1. formation of the AlCl2⁺/Cl⁻ ion pair in electron collisions with free AlCl3 molecules: B2GP-PLYP-D3(BJ)//ωB97X-D3(BJ) (remark: not checked against measurements) thermodynamic threshold (T = 0 K) 9.19 eV
2. gaseous SiBr3SiBr2: ωB97M-V//ωB97X-D3(BJ) (remark: not checked against measurements) adiabatic electron affinity 3.42 eV
3. monoclinic zirconia, Cl-on-O substitution (Cl(O)), charge 0, spin 1/2, on the O site with 3 Zr at a mean 2.09 Å, about C1 symmetry, nucleus: Zr with 7 O at 2.06 to 2.28 Å, 3.12 Å from the atom with the most spin: PBEsol on HSE06 geometries (remark: not checked against measurements) ⁹¹Zr quadrupole coupling constant C_Q -8.65 MHz
4. TiCl4 on the bare tungsten (110) surface, coverage 0.88 per nm², reacted: split into TiCl2 (on W) and 2 × Cl (on W), 2 Ti-Cl bonds opened: r2SCAN+rVV10 (remark: this method missed its lab check; other products may be lower) adsorption energy of the reacted state relative to the gas-phase molecule (negative if exothermic) -4.01 eV
5. gas-phase dissociative electron attachment e⁻ + GaMe(vinyl) → Ga(vinyl)⁻ + CH3: ωB97M-V//ωB97X-D3(BJ) (remark: not checked against measurements) thermodynamic threshold (T = 0 K) 1.36 eV
6. polar orthorhombic (Pca21) ZrO2 with La on 6.25% of the cation sites and Ta on 6.25% of the cation sites, (001) film at -2% biaxial strain, one quasi-random Zr28La2Ta2O64 cell, single domain, axis 1 the long one and 3 along the polarization as counted from fluorite: DFT-LDA (remark: not checked against measurements) C44 81 GPa, C55 91 GPa, C66 136 GPa
7. N-doped (20-21)[1-210] symmetric tilt grain boundary in hcp Ru, number of solute atoms per unit GB area = 1.39 nm⁻²: RPBE (remark: the same calculation in r2SCAN missed its lab check) min. E_seg, E(most stable segregation site) − E(most stable site in bulk Ru) -1.16 eV
8. bare C54-TiSi2(001), Co atom (in C5H5Co; bonded to 5 C, and to 2 Si and 2 Ti of the surface) of reacted CoCp(CO)2 (split into C5H5Co (on Si and Ti), CO (on Ti) and CO (on Si and Ti)), coverage 0.64 per nm²: r2SCAN ΔSCF on r2SCAN+rVV10 geometries (remark: its lab check passed, but had no case like this; the thin slab distorts; the surface is metastable, as it has a lower form; its calibration, in a metal, may not carry over; other products may be lower; less sure for a transition metal in a compound) Co 2p3/2 binding energy (referenced to the Fermi level, calibrated to one measured line) 778.55 eV
9. the reaction cyclo[CH2CH2CH2CHCH]* → cyclo[CH2CH2CHCHCH]* + H* on Ni(111): harmonic transition-state theory on RPBE//rev-vdW-DF2 (remark: the reactant is unbound in this method, so this means little) log10 of the forward rate constant in s⁻¹ at 200 °C 8.6, log10 of the forward rate constant in s⁻¹ at 300 °C 9.4, log10 of the forward rate constant in s⁻¹ at 400 °C 9.9
10. gas-phase reaction NCCHO → NCCO + H: a collision-limit estimate on ωB97M(2)//PBE0-D3(BJ) with Lindemann falloff (remark: not checked against measurements) log10(k_max / s⁻¹) at 300 °C in 100 Pa N2, with k_max an upper bound on the rate constant -20.3
11. bare TiN(100), C atom (bonded to H and 2 N; C-N 1.32 to 1.34 Å) of intact adsorbed 1,2,4-triazole, coverage 0.86 per nm²: r2SCAN+rVV10 C-H bond distance 1.08 Å, z − z(top heavy atom of the adsorbate-free surface) 4.1 Å
12. a-In-Ga-O (In:Ga = 1:5) containing an Cl_i defect, form at this site for q = -1: chloride ion, bonds: Cl–Ga 2.27 Å and Cl–Ga 2.60 Å, E_C − E_F = 0 eV, reference: ½Cl2: HISS (remark: a learned potential made the glass; not checked against measurements; one site in one model) charged-state formation energy (q = -1) -0.60 eV
13. gas-phase reaction TiBr3 → TiBr2 + Br: a collision-limit estimate on ωB97M(2)//PBE0-D3(BJ) (remark: not checked against measurements) log10 of an upper bound on the high-pressure rate constant in s⁻¹ at 200 °C -23.7, log10 of an upper bound on the high-pressure rate constant in s⁻¹ at 300 °C -16.7, log10 of an upper bound on the high-pressure rate constant in s⁻¹ at 400 °C -11.7
14. gaseous SbEt2, name: diethylantimony: ωB97M-V//ωB97X-D3(BJ) weight of Sb-centered 5p orbitals in the vertical-ionization hole orbital 94 %, rms radius of the hole orbital for vertical ionization 1.8 Å
15. near-interface Si dangling bond (Ge, O and Si back bonds) with extra F in HfO2/SiO2/Si0.5Ge0.5(001) (Si0.5Ge0.5 strained to Si), depth 0.6 Å in Si0.5Ge0.5 from interface 1, upper Si0.5Ge0.5(001)/SiO2 interface: HISS (remark: one site in one model; the site was built around H, so may be tight; a lower structure may be missing; not checked against measurements) ΔE(passivation) with F2 molecules as the source or sink of atoms, for ε_F at midgap in Si0.5Ge0.5 (negative values exothermic) -5.46 eV, passivation reaction energy (negative if exothermic) from HF, releasing 1/2 H2 (Fermi level at mid-gap of Si0.5Ge0.5) -2.42 eV
16. normal Si-Si bond near the interface between Si(001) and SiO2, 0.2 Å into the amorphous SiO2 from interface 2, total charge 0, reaction: Si-Si + HF → Si-F + H-Si: hybrid DFT (HSE06) (remark: one path at one site in one model; more than one step, with one saddle converged; not checked against measurements) transition-state energy, E_TS, with the bare neutral site and HF in the gas phase as the energy zero 2.21 eV
17. amorphous Ga-Zn oxide (Ga:Zn = 2:1), Ga atom (with a share of the trapped electrons; neighbours O at 1.91, 2.02 and 2.04 Å; nearest metal Zn at 2.63 Å; 1.41 Å from the defect) at an O vacancy holding one H (charge -1; as H on metal; the missing O was bonded to 2 Ga and 1 Zn; nearest metals Ga at 1.4 Å, Zn at 1.5 Å, Ga at 2.1 Å, Zn at 3.1 Å and Ga at 3.3 Å): LAK on r2SCAN geometries (remark: such values missed their lab check; a learned potential made the glass; metals trap two of the electrons, and in HSE06 such forms are almost never as stable as charge +1) gallium-71 quadrupolar coupling C_Q -33.9 MHz, asymmetry parameter of the nuclear quadrupole interaction 0.44
18. α-quartz silica in No. 154, As–F complex (As(Si)–F(i)), charge +1, spin 1/2, about C1 symmetry, nucleus: Si with 4 O at 1.60 to 1.65 Å, 2.57 Å from the atom with the most spin: hybrid DFT (HSE06) (remark: the isotropic part lacks core polarization) ²⁹Si isotropic hf coupling (A_xx + A_yy + A_zz)/3 13.8 MHz, ²⁹Si dipolar hyperfine coupling T (A∥ = a_iso + 2T) -0.77 MHz
19. magnesium oxide in No. 225, Sc-on-Mg substitution (Sc(Mg)), +1 charge state, 1 × 10²⁰ defects per cm³, excluding phonon scattering by free carriers: PBEsol (partly with r2SCAN force constants) + T-matrix and Boltzmann transport (remark: the same calculation in r2SCAN missed its lab check on dopants that give free carriers; the defect's scattering is probably a little low) mean phonon scattering rate at 2 THz due solely to defect-induced IFC changes 0.037 ns⁻¹, mean phonon scattering rate at 3 THz due solely to defect-induced IFC changes 0.19 ns⁻¹, mean phonon scattering rate at 4 THz due solely to defect-induced IFC changes 0.62 ns⁻¹, mean phonon scattering rate at 6 THz due solely to defect-induced IFC changes 3.0 ns⁻¹, mean phonon scattering rate at 8 THz due solely to defect-induced IFC changes 26 ns⁻¹, mean phonon scattering rate at 12 THz due solely to defect-induced IFC changes 120 ns⁻¹
20. solid Ti(C15H28N3)(NMe2)3 (C15H28N3 has SMILES CN(C)C(=NC1CCCCC1)[N-]C1CCCCC1), P21/c phase, molecular solid, 4 formula units in each primitive cell: PBE0-D4//rev-vdW-DF2 (remark: the same calculation in rev-vdW-DF2 missed its lab check on differences between like compounds) energy of sublimation in the static-lattice approximation 114.8 kJ mol⁻¹, enthalpy change on sublimation at 298 K 111.2 kJ mol⁻¹, D4 term of the sublimation energy excluding zero-point and thermal effects 139.7 kJ mol⁻¹
21. Si(001) 2×1 surface without co-adsorbates, reaction SiH2Cl* → SiH2* + Cl* (decomposition of an adsorbed fragment; the group's Cl moves to a surface Si atom that is two bonds from its site, and its Si atom bonds to a surface Si atom that is bonded to its site) at neighbouring atoms of two dimers in one row (Si-SiH2Cl and Si-Cl), surface cell area 2.36 nm²: HSE06-D3(BJ)//r2SCAN+rVV10 (remark: not checked against measurements; its electronic state is in doubt) reaction energy, E(products) − E(reactants) -0.71 eV
22. a-InGaZnO4, Ga atom (bonded to 5 O; 3.43 Å from the defect) at interstitial H (charge -1; as H on metal; nearest metals Zn at 1.7 Å, In at 1.8 Å, Ga at 2.9 Å, Zn at 3.0 Å and In at 3.2 Å): LAK on r2SCAN geometries (remark: such values missed their lab check; a learned potential made the glass; usually not the lowest form at this charge; includes a lasting rearrangement of the glass) gallium-71 quadrupolar coupling C_Q 23.0 MHz
23. CuCl2 (bulk) in C2/m, etch reaction CuCl2(s) + CH4(g) → CuCl(CH3)(g) + HCl(g): HSE06-D3(BJ)//r2SCAN+rVV10 (remark: only r2SCAN+rVV10 has a lab check's verdict) ΔE_rxn per atom removed (overall reaction) 3.55 eV
24. amorphous Si3N4 slab bearing 4.3 NH2 and 4.3 NH per square nanometer of surface, etch step (*N)Si(OH)3 + H2O(g) → *NH + Si(OH)4(g) (H2O breaking the last Si-N back bond; once the site has reacted with 2 H2O), scission of the 1.75 Å bond at the Si with starting bonds Si-O 1.62, 1.64, 1.64 Å and Si-N 1.75 Å, in-plane cell area 1.16 nm²: rev-vdW-DF2//r2SCAN+rVV10 (remark: not checked against measurements; its edge-sharing tetrahedra may be unusually reactive; one patch of a glass that a learned potential made; one site of one small amorphous model; the surface is metastable, as it has a lower form) ΔE (separated reactants → separated products) 0.07 eV, final-state energy relative to the separated reactants (products still adsorbed) -1.04 eV, E_des of the gaseous product 1.11 eV